DFT results

| formula | method | calculated bandgap energy [eV] |
|---|---|---|
| pyrophanite (MnTiO3) | DFT-HSE06 | 3.41 |